First-principles data

Formula	Space group	Functional	Result
Bi6SbO12	#148	r2SCAN	bare plasma frequency ωpl 1.31 eV; √⟨v_F²⟩ 1.42 ×10⁵ m/s; interconnect figure of merit ρλ 42.7 ×10⁻¹⁶ Ω m²; minimum plasma frequency 1.19 eV; maximum plasma frequency 1.53 eV; ρλ along the most favorable axis 29.5 ×10⁻¹⁶ Ω m²
CuRhCoHf	#47	r2SCAN	unscreened intraband plasma energy 3.80 eV; lowest unscreened intraband plasma energy over electric-field directions 2.90 eV; first (lowest) plasmon energy 15.64 eV; percentage of solar radiation absorbed by an opaque slab 44 %; visible light transmission (VLT) through a 10 nm film 11 %; hyperbolic window width 0.00 eV
Y6GeSe4	#63	r2SCAN+rVV10	average QTAIM charge of Y 1.51 e; average QTAIM charge of Ge -2.47 e; average QTAIM charge of Se -1.64 e
Sr6AsN2I3	C2/m	r2SCAN+rVV10	number of 5p electrons per iodine atom in filled states 5.7; barycentre of the filled part of the I 5p band referenced to the valence band edge Ev -3.50 eV
Sn3In6Ba2	#189	r2SCAN	dip position in the reflection spectrum 630 nm; reflectivity at the dip wavelength 61 %
TaHf2Sc3N6	#12	HSE06	calculated band gap including spin-orbit coupling 0.00 eV
C7H13ClOPdS	#2	r2SCAN+rVV10	n-type DOS effective mass 5.7 m0; NC (300 K) 3.4e+20 cm^-3; energy separation between the two lowest conduction bands 0.09 eV; effective hole mass 12 m0; density of states effective mass of holes 8.8 m0; 300 K effective density of valence-band states NV 6.6e+20 cm^-3
Sn8AlLa2	#123	r2SCAN	magnitude of the Al quadrupole coupling constant 1.81 MHz; maximum aluminum nuclear quadrupole resonance (NQR) frequency 0.542 MHz
Zr3Bi2Te	Cmcm	r2SCAN	shear elastic modulus 59.9 GPa; Young's modulus E 148 GPa; Poisson ratio 0.23; mass density 9.15 g/cm^3; bulk modulus −V(∂P/∂V) 91.7 GPa; universal anisotropy 0.27
Zr2Rh4Pd2B	I4/mmm	r2SCAN	C11 360 GPa; C12 127 GPa; C13 170 GPa; C33 320 GPa; C44 87.8 GPa; C66 73.2 GPa
RhAgF6	#14	r2SCAN	300 K effective density of valence-band states NV 1.5e+20 cm^-3; splitting between the top valence band and the next same-spin band 0.03 eV; absolute energy difference between the majority- and minority-spin VBMs 0.32 eV
Pt4Pd5Mg4	#87	r2SCAN	average interband contribution to Im(ε) in the 800–2500 nm range 50